DFT results

TaP (tantalum phosphide) (I4<sub>1</sub>md), free-standing (001) slab, 1.14 nm thick,, non-symmetric slab, 8 layers of atoms, tantalum-terminated upper face decorated with ordered chlorine adatoms (9 nm⁻²), at 300 K, current parallel to the more resistive <100> axis in the film plane
functional: PBEsol on rescaled r2SCAN geometries
remark: not checked against measurements; for the clean film: functionals differ widely on its moments
G<sub>bal</sub>/G<sub>bal</sub>,clean along the same crystal direction: 0.583